{"formula": "film of cubic AuZn (111) on cubic Au (111)", "xc": "r2SCAN+rVV10", "W_sep [J/m²]": 2.16, "shortest nearest-neighbor distance across the interface [Å]": 2.46, "contact potential [eV]": -0.654}
{"formula": "P-3m1 CaZn2As2(0001) on F-43m BN(110)", "xc": "r2SCAN+rVV10", "W_sep [J/m²]": 0.723, "shortest nearest-neighbor distance across the interface [Å]": 2.13, "interface dipole barrier [eV]": 0.109}